{"compound": "C vacancy near the interface of SiO2 on 4H-SiC(11-20)", "system": "distance to interface 2: 6.8 Å, within 4H-SiC, site coordination: 4 Si", "method": "DFT-HSE06", "remark": "one site in one model; this method missed its lab check", "(+1/0) charge transition level above the VBM of amorphous SiO2 [eV]": 3.75, "E_CBM(a-SiO2) − ε(+1/0) [eV]": 3.72, "(0/-2) charge transition level above the VBM of 4H-SiC [eV]": 2.76, "0/-2 transition level below the CBM of 4H-SiC [eV]": 0.37, "(0/-2) charge transition level above the VBM of amorphous SiO2 [eV]": 4.90, "E_CBM(a-SiO2) − ε(0/-2) [eV]": 2.57}